First-principles data

monoclinic HfO2 [P21/c], As on O's site, on the O site with 3 Hf neighbours at a mean 2.08 Å, net spin 0 μB at charge +5 and 1 μB at charge +4, in a metastable form at charge +4 by DD-r2SCAN (remark: it has rearranged away from the named sites; one charge is never the lowest (negative U); such values missed their lab check) -> vertical emission energy if radiative (electron capture at charge +5) 2.22 eV, vertical photoionization energy (electron release from charge +4) 5.86 eV